perovskite SrHfO3 with 1 Bi for Sr and 1 K for Sr in 8 formula units, lowest arrangement found, stress-free, space group Pm, pseudocubic axes a ≤ b ≤ c; DFT-PBEsol (remark: not checked against measurements; includes local shifts around the defects); mean polar off-centring of hafnium along the a axis 0.000 Å; avg. Hf polar shift ∥ b 0.006 Å; mean Hf polar displacement ⟨uc⟩ 0.022 Å